Simulation summary

1. infinite-layer CuCaO$_{2}$, Sc$_\text{Cu}$, 1 in 8: HSE06 hybrid DFT density of states within about 0.4 eV of the Fermi energy 0.129 states/eV per atom
2. trigonal ScRbS$_{2}$O$_{8}$ (P-3, #147), neutral H$_\text{i}$, 36-atom cell: DFT (PBEsol) (remark: doubtful: two programs disagree under PBEsol) largest atomic spin magnetic moment 0.369 μ_B
3. In3AlAsSb3 (P3m1), neutral In-on-Sb antisite (site 3 of 3), 32-atom cell: DFT (PBEsol) density of states within about 0.4 eV of the Fermi energy 0.170 states/eV per atom
4. orthorhombic Cu$_{2}$CaO$_{3}$ (Pmmn, #59), Co$_\text{Ca}$, 1 in 8: HSE03 (remark: doubtful: the cell isn't fully relaxed) density of states within about 0.4 eV of the Fermi energy 0.000 states/eV per atom, net spin magnetization integrated over the cell 5 μ_B, largest atomic spin magnetic moment 2.630 μ_B